Q: What does HSE06 give for Pd2Sn3 (space group P63/mmc) (-4.5% biaxial strain in the (10-10) plane)?
A: The electronic DOS in a window of about ±0.2 eV centered on the Fermi energy is 0.255 states/eV per atom, the strain energy is 34.53 meV/atom and the mean in-plane stress σ_∥ (positive = tensile) is -5.771 GPa.